First-principles data

When hexagonal Ti₃Pb in #194 is calculated with optB88-vdW, the density of states within about 0.2 eV of the Fermi level is 1.272 states/eV per atom.